HISS run on zinc-blende ZnS (space group F-43m), V_{S}, net magnetization 1 μB (q = +1), 0 μB (q = 0) (remark: one charge is never the lowest (negative U); one vibration describes it poorly; such values missed their lab check) finished: Huang–Rhys S of the final charge state +1 after a vertical transition at the geometry of charge state 0 = 140, effective phonon energy ħΩ in charge state +1, along the +1/0 configuration coordinate = 10 meV, Huang–Rhys S of the final charge state 0 after a vertical transition at the geometry of charge state +1 = 89, effective phonon energy ħΩ in charge state 0, along the +1/0 configuration coordinate = 14 meV, spectral width of the emission at T = 0 K (e⁻ capture, initial q = +1) = 0.25 eV
HISS run on anatase TiO2, V_{Ti}, μ_tot(q = -2) = 0 μB, μ_tot(q = -3) = 1 μB, q = -2 in a metastable atomic configuration (remark: one charge is never the lowest (negative U); a lower electronic state was found; one vibration describes it poorly; from an extrapolated curve; such values missed their lab check) finished: Huang–Rhys S of the final charge state -3 after a vertical transition at the geometry of charge state -2 = 110
HISS run on alpha-Al2O3 (space group R-3c), W on Al's site, net spin 0 μB at charge -3 and 1 μB at charge -4 (remark: one charge is never the lowest (negative U); an unsure charge correction; one vibration describes it poorly; a lower state was found; from an extrapolated curve; such values missed their lab check) finished: Huang–Rhys S of the final charge state -4 after a vertical transition at the geometry of charge state -3 = 57
DD-r2SCAN run on monoclinic Ga2O3, P_{O}, O site, CN = 3 (Ga), d_avg = 1.91 Å, M = 0 μB (q = +1), 1 μB (q = 0), metastable at q = +1 (remark: a lower electronic state was found; one charge is never the lowest (negative U); one vibration describes it poorly; such values missed their lab check) finished: Huang–Rhys S of the final charge state +1 after a vertical transition at the geometry of charge state 0 = 40, effective phonon energy ħΩ in charge state +1, along the +1/0 configuration coordinate = 58 meV, effective phonon energy ħΩ in charge state 0, along the +1/0 configuration coordinate = 44 meV